Simulation summary

We ran MACE-MPA-0 (machine-learned potential) on Hf2NbWC4 (space group C2/m) and found that its formation energy is -0.67 eV/atom.